Calculations on CaMgSe₂ in P4/mmm with PBE0 (remark: doubtful: it includes the strain energy of another functional's geometry) yield a ΔE_mix vs. Fm-3m MgSe and Fm-3m CaSe of 69.63 meV atom⁻¹.